Simulation summary

Within r²SCAN+rVV10, YF3 (111) (β-YF3 type) covered by Zn (0001) is found to have an interfacial separation of 2.31 Å.

LaAlO3 (10−10) (rhombohedral perovskite type) covered by Ir (001) was studied in r²SCAN+rVV10, where its interfacial separation equals 1.59 Å.

Within r²SCAN+rVV10, AlF3 (01−12) (rhombohedral trifluoride type) covered by CuZn (110) is found to have an interfacial separation of 2.23 Å.

Within r²SCAN+rVV10, YPO4 (100) (zircon type) covered by Cu (111) is found to have an interfacial separation of 2.02 Å.

Bi2O3 (010) (bismite type) covered by Ni (111) was studied in r²SCAN+rVV10 (remark: the interface didn't stay intact), where its interfacial separation equals 1.26 Å.

Within r²SCAN+rVV10, HfGeO4 (001) (scheelite type) covered by Cu (001) is found to have an interfacial separation of 1.50 Å.

Within r²SCAN+rVV10, CaWO4 (001) (scheelite type) covered by Cr (110) is found to have an interfacial separation of 1.61 Å.

Within r²SCAN+rVV10, Sn-terminated SrSnO3 (010) (orthorhombic perovskite type) covered by Cd (0001) is found to have an interfacial separation of 2.23 Å.

MoSi2 (001) (molybdenum disilicide type) covered by Ta (110) was studied in r²SCAN+rVV10, where its interfacial separation equals 1.91 Å.

LiCl (110) (rock salt type) covered by V (110) was studied in r²SCAN+rVV10, where its interfacial separation equals 2.20 Å.

In2O3 (01−12) (corundum structure) covered by Pd (111) was studied in r²SCAN+rVV10, where its interfacial separation equals 2.02 Å.

Cu(001) on PbWO4(001) (scheelite structure) was studied in r²SCAN+rVV10, where its interfacial separation equals 1.65 Å.

TiO2-terminated SrTiO3 (001) (cubic perovskite type) covered by Ga (010) was studied in r²SCAN+rVV10, where its interfacial separation equals 1.76 Å.

Within r²SCAN+rVV10, YAlO3 (001) (orthorhombic perovskite type) covered by W (110) is found to have an interfacial separation of 1.80 Å.

Hf-terminated HfB2 (0001) (aluminium diboride type) covered by Pd (111) was studied in r²SCAN+rVV10, where its interfacial separation equals 2.26 Å.

BaO-terminated BaZrO3 (001) (cubic perovskite type) covered by Mo (110) was studied in r²SCAN+rVV10 (remark: the interface didn't stay intact), where its interfacial separation equals 2.45 Å.

Within r²SCAN+rVV10, ZnTiO3 (0001) (ilmenite type) covered by Au (111) is found to have an interfacial separation of 2.31 Å.

In2O3 (01−12) (corundum structure) covered by Ba (110) was studied in r²SCAN+rVV10, where its interfacial separation equals 0.37 Å.

Within r²SCAN+rVV10, Re(0001) on Ta3N5(011) (pseudobrookite structure) is found to have an interfacial separation of 0.95 Å.

Within r²SCAN+rVV10, HfO2 (210) (polar orthorhombic hafnia structure) covered by RuAl (110) is found to have an interfacial separation of 1.76 Å.

Within r²SCAN+rVV10, TiO2 (001) (brookite structure) covered by Mo (110) is found to have an interfacial separation of 1.75 Å.

CaWO4 (001) (scheelite type) covered by RuAl (110) was studied in r²SCAN+rVV10, where its interfacial separation equals 1.74 Å.

Within r²SCAN+rVV10, LaGaO3 (120) (orthorhombic perovskite type) covered by Co (0001) (remark: the interface didn't stay intact) is found to have an interfacial separation of 1.40 Å.

Within r²SCAN+rVV10, Li2SiO3 (100) (lithium metasilicate type) covered by Pt (111) is found to have an interfacial separation of 2.47 Å.